Formula  Symmetry  System  Method  Result
La2Ag2O5  C2/m  at 4 GPa  HSE12s  mean density of states in a window of roughly ±0.2 eV centred on E_F 0.191 states/eV per atom
PtNi2Si4  R-3m  at 3 GPa  rev-vdW-DF2  mean density of states in a window of roughly ±0.2 eV centred on E_F 0.276 states/eV per atom
Ag-Cu compound AgCu5  P4/mmm  -  BEEF-vdW  mean density of states in a window of roughly ±0.2 eV centred on E_F 0.308 states/eV per atom
BaPd2P2  P4/mmm  on the lattice of CaPd2P2  LDA  mean density of states in a window of roughly ±0.2 eV centred on E_F 0.302 states/eV per atom
Ni-Au compound NiAu3  P4/mmm  -  HSE06  mean density of states in a window of roughly ±0.2 eV centred on E_F 0.313 states/eV per atom; average Fermi velocity 8.337 10⁵ m/s
Ta6AlGe (tantalum aluminum germanide)  Pm-3  -  PBEsol  mean density of states in a window of roughly ±0.2 eV centred on E_F 1.268 states/eV per atom
RbReCl6 (rubidium rhenium chloride)  R-3  -0.5% biaxial strain parallel to (10-10)  r²SCAN  mean density of states in a window of roughly ±0.2 eV centred on E_F 0.528 states/eV per atom; electron spin polarization in an energy window around E_F 100 %; maximum spin magnetic moment on a single atom 1.413 μB; strain energy E_s 0.105 meV per atom; average in-plane stress (tensile positive) -0.126 GPa
Ir-Rh-Sn compound IrRhSn4  P4/mmm  -  MS-B86bl  mean density of states in a window of roughly ±0.2 eV centred on E_F 0.380 states/eV per atom
HfPd2Ag  I4/mmm  -  HSE06  mean density of states in a window of roughly ±0.2 eV centred on E_F 0.307 states/eV per atom; average Fermi velocity 6.653 10⁵ m/s
CuAuSn  I4/mmm  +4.5% uniaxial strain along [110], other dimensions held  r²SCAN  mean density of states in a window of roughly ±0.2 eV centred on E_F 0.305 states/eV per atom; strain energy E_s 12.25 meV per atom; uniaxial normal stress (compression negative) 4.436 GPa
GeSi7C2  R3m  at 2 GPa  r²SCAN+SOC  mean density of states in a window of roughly ±0.2 eV centred on E_F 0.074 states/eV per atom
NbCoPtSi2  I-4m2  -  r²SCAN  mean density of states in a window of roughly ±0.2 eV centred on E_F 0.721 states/eV per atom